Calculated properties

With a mean-field microkinetic model on rev-vdW-DF2 (worse than guessing on published processes), we obtain for a two-step thermal ALD cycle Cu(hfac)(cod) → Zn(C2H5)2 depositing Cu on Cu(111) (doses: 10 Pa for 2 s then 100 Pa for 10 s, with 5 s purges, cod: 1,5-cyclooctadiene, hfac: hexafluoroacetylacetonate) (remark: this model missed its lab check; the precursor already loosens a ligand as it lands; the model has no sink for the precursor's carbon, so any that stays limits growth; self-limited growth, with solid C favoured; the outcome rests on a by-product's vapour pressure, which is very unsure) a net Cu growth per cycle (100 °C) of 7.8 atoms/nm².